Calculated properties

Within DFT (r2SCAN), Ru (ruthenium) [Fm-3m] (in shear on (001) along [110], other stresses relaxed) (remark: past the first instability in r2SCAN) is found to have a strain normal to the plane (at 7% shear strain) of 0.8 %, a strain normal to the plane (at 10.5% shear strain) of 1.8 %, a strain normal to the plane (at 14% shear strain) of 3.0 %, a strain normal to the plane (at 17.5% shear strain) of 4.3 %, a strain normal to the plane (at 21% shear strain) of 5.9 % and a strain normal to the plane (at 24.5% shear strain) of 7.6 %.